Calculated properties

B2GP-PLYP-D3(BJ)//ωB97X-D3(BJ) gives F atom loss from gaseous SiF(NH2)2 to form Si(NH2)2 (remark: not checked against measurements) a 0 K bond dissociation energy of 4.56 eV.

PBE0-D3(BJ)//ωB97X-D3(BJ) predicts that the gas-phase dissociation TaCl4(SMe) → TaCl3(SMe) + Cl (remark: not checked against measurements) has a 0 K bond dissociation energy of 3.62 eV.

ωB97M-V//ωB97X-D3(BJ) gives Br atom loss from gaseous BF2Br to form BF2 (remark: not checked against measurements) a 0 K bond dissociation energy of 4.41 eV.

PBE0-D3(BJ)//ωB97X-D3(BJ) gives the gas-phase dissociation MgCl(NH2) → MgCl + NH2 (remark: not checked against measurements) a 0 K bond dissociation energy of 3.33 eV.

CCSD(T)//ωB97X-D3(BJ) gives F atom loss from gaseous SFBr to form SBr (remark: not checked against measurements) a 0 K bond dissociation energy of 3.39 eV.

B2GP-PLYP-D3(BJ)//ωB97X-D3(BJ) predicts that the gas-phase dissociation Al(iBu)Cl2 → AlCl2 + iBu (remark: not checked against measurements) has a 0 K bond dissociation energy of 3.36 eV.

B2GP-PLYP-D3(BJ)//ωB97X-D3(BJ) predicts that the gas-phase dissociation CHCl=CHCl → CHCl + CHCl (parent molecule: (Z)-1,2-dichloroethylene) (remark: not checked against measurements; a ground state's spin is unsure) has a 0 K bond dissociation energy of 6.70 eV.

CCSD(T)//ωB97X-D3(BJ) gives the gas-phase dissociation 1,4-C6H4F2 → C6H4F (SMILES Fc1cc[c]cc1) + F (parent molecule: 1,4-difluorobenzene) (remark: not checked against measurements) a 0 K bond dissociation energy of 5.39 eV.

B2GP-PLYP-D3(BJ)//ωB97X-D3(BJ) predicts that the gas-phase dissociation WCp → W + Cp (remark: not checked against measurements; a ground state's spin is unsure; a structure keeps a stray imaginary mode) has a 0 K bond dissociation energy of 3.79 eV.

CCSD(T)//ωB97X-D3(BJ) gives the gas-phase dissociation AlHMeCl → AlMeCl + H (remark: not checked against measurements) a 0 K bond dissociation energy of 3.59 eV.

PBE0-D3(BJ)//ωB97X-D3(BJ) gives O atom loss from gaseous SiOI to form SiI (remark: not checked against measurements) a 0 K bond dissociation energy of 5.51 eV.

ωB97M-V//ωB97X-D3(BJ) gives the gas-phase dissociation Sn(tBu) → Sn + tBu (remark: not checked against measurements; an atom's spin-orbit lowering may be too small) a 0 K bond dissociation energy of 1.75 eV.

B2GP-PLYP-D3(BJ)//ωB97X-D3(BJ) gives the gas-phase dissociation SnOF → SnO + F (remark: not checked against measurements) a 0 K bond dissociation energy of 2.75 eV.

r2SCAN-D4//ωB97X-D3(BJ) predicts that the gas-phase dissociation CH2ClCH2Cl → CH2ClCH2 + Cl (parent molecule: 1,2-dichloroethane) (remark: not checked against measurements) has a 0 K bond dissociation energy of 3.37 eV.

CCSD(T)//ωB97X-D3(BJ) gives Cl atom loss from gaseous SnCl(OH) to form Sn(OH) (remark: not checked against measurements) a 0 K bond dissociation energy of 4.13 eV.

r2SCAN-D4//ωB97X-D3(BJ) predicts that the gas-phase dissociation Si(SiMe3)Cl3 → Si(SiMe3)Cl2 + Cl (remark: not checked against measurements) has a 0 K bond dissociation energy of 4.51 eV.

ωB97M-V//ωB97X-D3(BJ) gives Br atom loss from gaseous PtBr2 to form PtBr (remark: not checked against measurements) a 0 K bond dissociation energy of 2.75 eV.

ωB97M-V//ωB97X-D3(BJ) predicts that the gas-phase dissociation SnMe3(NSi2H6) → SnMe3 + NSi2H6 (remark: not checked against measurements) has a 0 K bond dissociation energy of 3.77 eV.

ωB97M-V//ωB97X-D3(BJ) gives F atom loss from gaseous CF2ClI to form CFClI (remark: not checked against measurements) a 0 K bond dissociation energy of 4.86 eV.

PBE0-D3(BJ)//ωB97X-D3(BJ) gives H atom loss from gaseous SiH2(AsH3) to form SiH(AsH3) (remark: not checked against measurements) a 0 K bond dissociation energy of 3.07 eV.

ωB97M-V//ωB97X-D3(BJ) predicts that the gas-phase dissociation Si(OMe)(OEt) → Si(OMe) + OEt (remark: not checked against measurements; a structure keeps a stray imaginary mode) has a 0 K bond dissociation energy of 4.77 eV.

PBE0-D3(BJ)//ωB97X-D3(BJ) predicts that the gas-phase dissociation Ir(chd) → Ir + chd (chd: 1,3-cyclohexadiene) (remark: not checked against measurements; includes a large, rough spin-orbit shift) has a 0 K bond dissociation energy of 2.36 eV.

PBE0-D3(BJ)//ωB97X-D3(BJ) gives F atom loss from gaseous C6F14 to form CF3CFCF2CF2CF2CF3 (parent molecule: perfluorohexane) (remark: not checked against measurements) a 0 K bond dissociation energy of 4.69 eV.

B2GP-PLYP-D3(BJ)//ωB97X-D3(BJ) gives the fragmentation of HfCl into hafnium and chlorine atoms in the vapor phase (remark: not checked against measurements; spin-contaminated; an atom's spin-orbit lowering may be too small) a 0 K bond dissociation energy of 5.08 eV.

PBE0-D3(BJ)//ωB97X-D3(BJ) gives the gas-phase dissociation Ni(CO)3(NH3) → Ni(CO)3 + NH3 (remark: not checked against measurements) a 0 K bond dissociation energy of 0.61 eV.

PBE0-D3(BJ)//ωB97X-D3(BJ) gives the gas-phase dissociation IrCp(C2Me2)(CO) → IrCp(C2Me2) + CO (C2Me2: 2-butyne) (remark: not checked against measurements) a 0 K bond dissociation energy of 1.28 eV.

CCSD(T)//ωB97X-D3(BJ) predicts that the gas-phase dissociation SiH2Et → SiHEt + H (remark: not checked against measurements) has a 0 K bond dissociation energy of 2.90 eV.

PBE0-D3(BJ)//ωB97X-D3(BJ) predicts that the gas-phase dissociation Sn(OtBu)2 → Sn(OtBu) + OtBu (remark: not checked against measurements) has a 0 K bond dissociation energy of 3.41 eV.

CCSD(T)//ωB97X-D3(BJ) gives Cl atom loss from gaseous CFCl2Br to form CFClBr (remark: not checked against measurements) a 0 K bond dissociation energy of 3.18 eV.

CCSD(T)//ωB97X-D3(BJ) gives F atom loss from gaseous IrHF to form IrH (remark: not checked against measurements; a ground state's spin is unsure) a 0 K bond dissociation energy of 3.91 eV.

CCSD(T)//ωB97X-D3(BJ) predicts that the gas-phase dissociation PH2(vinyl) → PH2 + C2H3 (remark: not checked against measurements) has a 0 K bond dissociation energy of 3.41 eV.

ωB97M-V//ωB97X-D3(BJ) predicts that the gas-phase dissociation LuBr2 → LuBr + Br (remark: not checked against measurements) has a 0 K bond dissociation energy of 3.64 eV.